rock-salt lanthanum monosulphide [Fm3̄m, cubic] by PET-OMAD-S (machine-learned potential) → K0 102 GPa [experimental value: bulk modulus = 89 GPa]
beta-caesium chloride, +1% (001) biaxial strain by HSE06@PBE → calculated bandgap 6.20 eV [experimental value: unstrained CsCl (CsCl type, Pm-3m): band gap = 8.3 eV (mostly low-temperature values)]
Ge2SbInS5 [P3m1] by DFT (PBE) (remark: doubtful: it includes the strain energy of another functional's geometry) → ΔEf -0.29 eV atom⁻¹
TiSn₂SiO₈ [P3m1, trigonal] by r2SCAN meta-GGA → effective mass of electrons 0.76 m_0